| Compound | Symmetry | Method | Result |
|---|---|---|---|
| Hf4InSiC2 | P-6m2 | r²SCAN | nearest-neighbour bond length d(Hf–C) 2.26 Å; nearest-neighbour bond length d(Hf–Si) 2.81 Å; nearest-neighbour bond length d(Hf–In) 3.12 Å |
| La3MnNi8 | R3m | r²SCAN | E_f -0.23 eV per atom |
| orthorhombic Ba4MnGa2S6F4 | Cmce | r²SCAN | Ba-site Vzz 3.42 ×10²¹ V/m²; ηQ(Ba) 0.84; absolute value of eQV_zz/h at the barium nucleus 19.5 MHz; highest ν_NQR(Ba) 10.8 MHz; Mn-site Vzz 1.18 ×10²¹ V/m²; ηQ(Mn) 0.78 |
| Cs2Ni2US4 | C2/m | r²SCAN | P(EF) -100 % |
| Ca7Pd4Sn13 | P4/m | r²SCAN | Pd-site Vzz -3.53 ×10²¹ V/m²; ηQ(Pd) 0.18; absolute value of eQV_zz/h at the palladium nucleus 56.3 MHz; highest ν_NQR(Pd) 16.8 MHz |
| Co5(HPO4)2(PO4)2·4H2O | C2/c | r²SCAN+U | magnetization M 0.08 Bohr magnetons per atom |
| orthorhombic VMoP | Pnma | r²SCAN | CIELAB lightness 83; a* 1; CIELAB b* (+ yellow, − blue) 4; CIELAB chroma C* 4 |
| tetragonal CdFeTeO6 | P42nm | r²SCAN+U | average volume of cadmium atoms by Bader partitioning 13.1 Å^3; average volume of iron atoms by Bader partitioning 7.6 Å^3; average volume of tellurium atoms by Bader partitioning 8.7 Å^3; average volume of oxygen atoms by Bader partitioning 12.8 Å^3 |
| Cu3Al | Pm-3n | r²SCAN | average volume of copper atoms by Bader partitioning 13.9 Å^3; average volume of aluminum atoms by Bader partitioning 7.3 Å^3 |
| orthorhombic CdP2O6 | Pbca | r²SCAN | m*h,∥c 2.9 m0; mh* along a 7.5 m0; hole eff. mass (b direction) 8.8 m0 |
| hexagonal MgIrZnSi | P63mc | r²SCAN | E_f -0.58 eV per atom |
| cubic Cs2TlIrBr6 | Fm-3m | r²SCAN+rVV10 | mean Bader charge on cesium atoms 0.86 e; mean Bader charge on thallium atoms 0.72 e; mean Bader charge on iridium atoms 0.68 e; mean Bader charge on bromine atoms -0.52 e |
| CaAuInGa | C2/m | r²SCAN | modulus of rigidity 39.4 GPa; modulus of elasticity 99.2 GPa; lateral contraction ratio ν 0.26; density 8.11 g cm⁻³; modulus of hydrostatic compression 67.9 GPa; universal elastic anisotropy index 0.26 |
| monoclinic Ca2ZnBiAs | P21/m | r²SCAN+rVV10 | mean Bader charge on calcium atoms 1.43 e; mean Bader charge on zinc atoms 0.08 e; mean Bader charge on bismuth atoms -1.28 e; mean Bader charge on arsenic atoms -1.67 e |
| cubic Sr6MnO8 | Fm-3m | r²SCAN+SOC | magnetocrystalline anisotropy energy per unit volume -0.0023 MJ/m³; magnetocrystalline anisotropy energy -0.0036 meV per magnetic atom |
| monoclinic RhAu2Ga8 | C2/m | r²SCAN | 4d-projected electron count per Rh site in the occupied bands 8.4; barycentre of the filled part of the Rh 4d band referenced to the Fermi energy -3.14 eV; 5d-projected electron count per Au site in the occupied bands 9.5; barycentre of the filled part of the Au 5d band referenced to the Fermi energy -5.55 eV; 4s-projected electron count per Ga site in the occupied bands 1.2; barycentre of the filled part of the Ga 4s band referenced to the Fermi energy -6.22 eV |
| rhombohedral Na3Li(NO3)4 | R32 | r²SCAN | electronic band gap at the r2SCAN level without SOC 3.53 eV |
| tetragonal CaCoRuB2 | I-4m2 | r²SCAN | nearest-neighbour bond length d(Co–B) 2.02 Å; nearest-neighbour bond length d(Ru–B) 2.02 Å; nearest-neighbour bond length d(Ca–Co) 3.10 Å |
| Y2IrPd | Fm-3m | r²SCAN | density of electronic states at εF 0.46 per eV per atom |
| PuGeF6 | R-3m | r²SCAN+U | nearest-neighbour bond length d(Pu–F) 2.17 Å; nearest-neighbour bond length d(Ge–F) 2.21 Å |
| rhombohedral YPd4CuSn2 | R-3m | r²SCAN | nearest-neighbour bond length d(Pd–Cu) 2.53 Å; nearest-neighbour bond length d(Pd–Sn) 2.72 Å; nearest-neighbour bond length d(Y–Pd) 2.97 Å |
| tetragonal La3Ag | P4/mmm | r²SCAN | spontaneous magnetization 0.078 T; P(EF) -13 % |
| tetragonal Hf6AlSn | P4/mmm | r²SCAN | total DOS at the Fermi energy calculated with SOC 0.80 per eV per atom |
| rhombohedral LaNd3O6 | R-3 | r²SCAN shifted to the HSE06 gap | ordinary-ray index of refraction at a wavelength of 589 nm 1.98; real part of the refractive index for E ∥ c at 589 nm 1.99 |
| FeGaCm3S7 | P63 | r²SCAN | average volume of iron atoms by Bader partitioning 10.6 Å^3; average volume of gallium atoms by Bader partitioning 11.6 Å^3; mean Bader volume per curium atom 19.2 Å^3; average volume of sulfur atoms by Bader partitioning 25.2 Å^3 |
| monoclinic CsAcHfS4 | P21/m | r²SCAN+rVV10 | nearest-neighbour bond length d(Hf–S) 2.35 Å; nearest-neighbour bond length d(Ac–S) 3.01 Å; nearest-neighbour bond length d(Cs–S) 3.48 Å |
| tetragonal FeRhSn4 | I422 | r²SCAN | Fe-site Vzz 1.51 ×10²¹ V/m²; ηQ(Fe) 0.48; Rh-site Vzz -4.31 ×10²¹ V/m²; ηQ(Rh) 0.47; Sn-site Vzz -10.8 ×10²¹ V/m²; ηQ(Sn) 0.55 |
| CaCu2O4 | I41/a | r²SCAN+SOC | spin-orbit-induced spin splitting in the valence band 0.00 meV; α (VB spin splitting) 0.00 eV Å; conduction-band spin splitting Δc 0.00 meV; conduction-band spin-splitting constant α 0.00 eV Å |
| trigonal CaAg2Te2 | P-3m1 | r²SCAN+rVV10 | average volume of silver atoms by Bader partitioning 22.2 Å^3; average volume of calcium atoms by Bader partitioning 14.7 Å^3; average volume of tellurium atoms by Bader partitioning 38.1 Å^3 |
| C30H28S2 | P-1 | r²SCAN+rVV10 shifted to the HSE06 gap | photon energy at which the direct absorption coefficient reaches 1 μm⁻¹ 3.45 eV; computed absorption onset energy minus bandgap 0.00 eV; photon energy at which the direct absorption coefficient reaches 10 μm⁻¹ 3.48 eV; α at 589 nm (direct transitions only) 0.00 per μm; limiting efficiency of a 0.5-micrometre-thick solar cell based on the direct absorption spectrum 1.5 % |
| hexagonal LaAu3(CN)6·3H2O | P63/mcm | r²SCAN+rVV10 shifted to the HSE06 gap | ordinary-ray index of refraction at a wavelength of 589 nm 2.35; real part of the refractive index for E ∥ c at 589 nm 2.13 |
| ScFe2SiC | Cmcm | r²SCAN | compression modulus 154 GPa |